First-principles data

Rb4MoO4(O2) in C2 / r2SCAN / magnetization M 0.00 μ_B/atom
Gd3Au4Cd in Im-3m / r2SCAN / magnetization M 0.93 μ_B/atom
LuCo3Ge2 in P6/mmm / PBE / magnetization M 0.00 μ_B/atom
CN2S2Cl2 in P21/m / r²SCAN+D4 / magnetization M 0.00 μ_B/atom
KLiCu2Te2 in P-3m1 / r²SCAN+rVV10 / magnetization M 0.00 μ_B/atom
CaBe5N4 in I-4 / PBE / magnetization M 0.00 μ_B/atom
CaMoF6 in Fm-3m / r2SCAN / magnetization M 0.00 μ_B/atom
SrCaAg2As2 in P-3m1 / HSE06 / magnetization M 0.00 μ_B/atom
Y6Fe13Sb in I4/mcm / r2SCAN (remark: the magnetic order is undecided) / magnetization M 0.00 μ_B/atom
Mn2Cu3Be3 in I4/mmm / r2SCAN / magnetization M 0.00 μ_B/atom
V3Ir11 in Cmmm / PBE / magnetization M 0.00 μ_B/atom
CoMnPt2O6 in Cmmm / r2SCAN / magnetization M 0.40 μ_B/atom